DFT results

| Crystal | Symmetry | System | Functional | Remark | Heat of solution with respect to the pure elemental solute [eV] |
|---|---|---|---|---|---|
| Fe5Si3 | P63/mcm | dilute Mo solute | DFT-r2SCAN | it replaces Fe; with a chemical potential of -0.16 eV for the replaced atom | -0.14 |
| A15 trivanadium silicide | - | single phosphorus impurity atom | DFT-r2SCAN | it replaces Si; with a chemical potential of -1.87 eV for the replaced atom | -2.69 |
| tetragonal Co2EuAs2 | I4/mmm, no. 139 | single bismuth impurity atom | DFT-r2SCAN | it replaces Eu; with a chemical potential of -2.47 eV for the replaced atom | 1.13 |
| rhombohedral Sc4SeS2 | R-3m, no. 166 | single hafnium impurity atom | DFT-r2SCAN | it replaces Sc; with a chemical potential of 0.0 eV for the replaced atom | 0.68 |
| tetragonal InPt5P | P4/mmm, no. 123 | single manganese impurity atom | DFT-r2SCAN | it replaces In; with a chemical potential of -2.02 eV for the replaced atom | -2.32 |
| orthorhombic Al3Ni2La | Cmcm, no. 63 | single manganese impurity atom | DFT-r2SCAN | it replaces Al; with a chemical potential of -0.96 eV for the replaced atom | 0.04 |
| tetragonal AlTi8C4 | I4/m, no. 87 | single copper impurity atom | DFT-r2SCAN | it replaces Al; with a chemical potential of -0.95 eV for the replaced atom | 0.46 |
| orthorhombic dicobalt nitride | Pnnm, no. 58 | single aluminum impurity atom | DFT-r2SCAN | it replaces Co; with a chemical potential of 0.0 eV for the replaced atom | -0.83 |
| mitrofanovite Pt3Te4 | R-3m | dilute Sn solute | r2SCAN+rVV10 | it replaces Te; with a chemical potential of -0.65 eV for the replaced atom | -0.42 |
| orthorhombic Pd2Y3Si3 | Cmcm, no. 63 | single gallium impurity atom | DFT-r2SCAN | it replaces Si; with a chemical potential of -1.31 eV for the replaced atom | -1.04 |
| monoclinic Sn4Ni3 | C2/m, no. 12 | single iron impurity atom | DFT-r2SCAN | it replaces Ni; with a chemical potential of -0.42 eV for the replaced atom | 0.58 |
| tetragonal CuPdZrSi2 | I-4m2, no. 119 | single selenium impurity atom | DFT-r2SCAN | it replaces Si; with a chemical potential of -0.35 eV for the replaced atom | 1.09 |
| cubic W3Ti | Fm-3m, no. 225 | single aluminum impurity atom | DFT-r2SCAN | it replaces W; with a chemical potential of -0.11 eV for the replaced atom | -0.58 |
| Pd3Te2 | Cmcm | dilute Al solute | DFT-r2SCAN | it replaces Te; with a chemical potential of -0.46 eV for the replaced atom | -1.41 |
| orthorhombic dinickel silicide | Pnma, no. 62 | single iron impurity atom | DFT-r2SCAN | it replaces Ni; with a chemical potential of -0.64 eV for the replaced atom | 0.01 |
| AlB2-type zirconium diboride | - | dilute La-on-Zr substitution | DFT-r2SCAN | with a chemical potential of -3.19 eV for the replaced atom | 1.00 |
| tetragonal niobium phosphide | I4_1md, no. 109 | single nickel impurity atom | DFT-r2SCAN | it replaces Nb; with a chemical potential of -2.11 eV for the replaced atom | 1.46 |
| orthorhombic Pd3B | Pnma, no. 62 | dilute Ti-on-Pd substitution | DFT-r2SCAN | with a chemical potential of -0.23 eV for the replaced atom | -1.31 |
| B2 RuAl | Pm-3m | dilute Zr solute | DFT-r2SCAN | it replaces Al; with a chemical potential of -1.42 eV for the replaced atom | -1.43 |
| Ba2Mn3Sb2O2 | I4/mmm | dilute F solute on O's site | DFT-r2SCAN | with a chemical potential of -3.82 eV for the replaced atom | -4.38 |
| hexagonal Al5Co2 | P6_3/mmc, no. 194 | single tellurium impurity atom | DFT-r2SCAN | it replaces Al; with a chemical potential of -0.24 eV for the replaced atom | 2.23 |
| orthorhombic In4Pd2Y5 | Pbam, no. 55 | single arsenic impurity atom | DFT-r2SCAN | it replaces In; with a chemical potential of -1.03 eV for the replaced atom | -1.79 |
| cubic ZnCu2Zr | Fm-3m, no. 225 | single platinum impurity atom | DFT-r2SCAN | it replaces Cu; with a chemical potential of -0.11 eV for the replaced atom | -1.31 |
| AlB2-type hafnium diboride | P6/mmm, no. 191 | single tellurium impurity atom | DFT-r2SCAN | it replaces Hf; with a chemical potential of -3.21 eV for the replaced atom | 6.37 |